Computed values

## BeBa3N2Se [P4/mmm]
DFT (LDA) results
lowest optical phonon at the zone centre (negative if imaginary): -135.6 cm⁻¹

## Mg2SiGeAs4 [I-4]
DFT-PBEsol results
lowest optical phonon at the zone centre (negative if imaginary): 66.97 cm⁻¹

## ZnSe [Fm-3m], +3% biaxial strain in the (001) plane
DFT (LDA) results
lowest optical phonon at the zone centre (negative if imaginary): -52.49 cm⁻¹

## AgPtW [P4/nmm]
DFT-r2SCAN results
lowest optical phonon at the zone centre (negative if imaginary): 39.92 cm⁻¹